First-principles data

Au4Cu2Zn3, film with its surfaces parallel to the (001) planes, roughly 12 angstroms thick, using the ordered phase's crystallographic axes | BEEF-vdW | density of states N(E) averaged over approximately EF ± 0.2 eV 0.260 states/eV per atom